First-principles data

trigonal ordered In₀.₅Al₀.₅N [P3m1] (uniaxial [0001] strain of +3%, laterally clamped) was studied in PBE0@PBE, where its calculated band gap equals 2.1 eV. Experimentally, In0.5Al0.5N (alloy, wurtzite, P63mc) has an optical gap of 2.56 eV (film, sputtered on sapphire, degenerate n-type 10^20-10^21 cm-3, Burstein-Moss shifted).
Within PBEsol, orthorhombic ordered Zr₀.₅Ti₀.₅Si₂ [Amm2] (+1.2% (001) biaxial strain) is found to have an average DOS within approximately ±0.2 eV of the Fermi level of 0.247 states/eV per atom, a total energy per atom referenced to zero strain of 4.317 meV atom⁻¹ and a direction-averaged in-plane stress σ_ip (positive for tension) of 3.738 GPa.